Calculated properties

r²SCAN+SOC predicts that tetragonal Ti4PdAu [P4/mmm] has a density of states within about 0.4 eV of the Fermi level of 0.689 states/eV per atom.
SG4 predicts that Cs7NaTe8 [Cm] has a volume of 41.8 Å³/atom.
r2SCAN gives Se at the S position (site 3 of 7) in monoclinic Hf2Zr2S7Te [Pm] (1 in 14) (remark: doubtful: it includes the strain energy of another functional's geometry) a substitution energy of 0.40 eV.
HSEsol+SOC predicts that HBiSe2O6 [Cc] has a mean electron mass of 1.64 m_e.
r2SCAN gives tetragonal Ta3MoW2Al2 [I4mm] an energy of formation of -0.09 eV/atom.
HSE06 predicts that a neutral Ni-on-Si antisite in hexagonal CaNi3Si2 [P6/mmm] (36-atom cell, from the pure elements) (remark: doubtful: it includes the strain energy of another functional's geometry) has a defect formation energy of 1.29 eV.
HSE06 predicts that a (1 1 0)-oriented surface of tetragonal Ag4SnSb [P4/mmm] (7.8 Å film) (remark: doubtful: it includes the strain energy of another functional's geometry) has a surface energy of 0.37 J/m2.
PBEsol predicts that a (0 0 1)-oriented surface of monoclinic Hf2Nb2C3 [C2/m] (16.0 Å film) has a work function of 3.62 eV.
DD-RSH-CAM predicts that a neutral As vacancy (site 4 of 5) in monoclinic GaAl7P3As5 [Pm] (32-atom cell) has a calculated widest gap near the Fermi level of 0.920 eV, a calculated gap between filled and empty levels of 0.533 eV and a largest spin moment on one atom of 0.095 μB.
SOGGA predicts that monoclinic SrTcO3 [C2/m] has a mean electron mass of 1.55 m_e.
PET-OMat-S (machine-learned potential) gives orthorhombic Ti5Al [Cmmm] a volume of 17.0 Å³/atom.
OFR2 gives Sn substituting for As (next to 2 Hf and 4 La) in La4HfAs5 [I4] (1 in 15) (remark: doubtful: it includes the strain energy of another functional's geometry) a substitution energy of 1.97 eV.
HSE06 predicts that Al at the Mg position in tetragonal MgZr4Cu [P4/mmm] (1 in 4) has a substitution energy of -0.69 eV.
r2SCAN predicts that K at the Cs position in cubic Cs2NpBr6 [Fm-3m] (1 in 8) (remark: doubtful: the cell isn't fully relaxed) has a net spin moment of the cell of 12 μB and a largest spin moment on one atom of 3.156 μB.
LDA predicts that the (110) surface of Co3Zn [P4/mmm] (7.1 Å film) has a density of states within about 0.2 eV of the Fermi level of 1.340 states/eV per atom, a spin polarisation near the Fermi level of -70.39 % and a largest spin moment on one atom of 1.754 μB.
r²SCAN+D3(BJ) gives trigonal GaSF [P3m1] a hole mass (harmonic mean over directions) of 1.850 m_e.
PBEsol predicts that the (10-10) surface of La2PdAl6 [P-3m1] (10.5 Å film) has a work function of 3.15 eV.
HSE06 gives W at the Hf position in tetragonal MgHfZrZn [P4mm] (1 in 8) (remark: doubtful: the cell isn't fully relaxed) a substitution energy of 1.61 eV.
HSE06 gives EuHgPb [P63mc] (remark: doubtful) a density of states within about 0.2 eV of the Fermi level of 0.109 states/eV per atom.
PET-OMat-S (machine-learned potential) predicts that Hf3Ru2Ir [P4/mmm] (remark: without LO-TO splitting) has a top optical phonon of 191 cm-1.
r²SCAN+D3(BJ) predicts that a neutral Pt vacancy in trigonal PtSSe [P-3m1] (24-atom cell) has a density of states within about 0.4 eV of the Fermi level of 0.228 states/eV per atom.
r²SCAN-L predicts that cubic BaCaZnIn [F-43m] has a density of states within about 0.4 eV of the Fermi level of 0.760 states/eV per atom.
r2SCAN gives the (110) surface of TaVRuAl [F-43m] (8.7 Å film) a mean distance to the nearest neighbour of 2.596 Å, a distance between the film's outermost nuclei of 6.779 Å and a shortest distance between two atoms of 2.539 Å.
MACE-MPA-0 (machine-learned potential) gives trigonal PdNiAuIn2 [P3m1] an elastic constant C44 of 31.77 GPa, a Poisson's ratio (Hill average) of 0.344, a longitudinal speed of sound in a polycrystal of 3.733 km/s, a transverse speed of sound in a polycrystal of 1.819 km/s and an elastic Debye temperature of 229.5 K.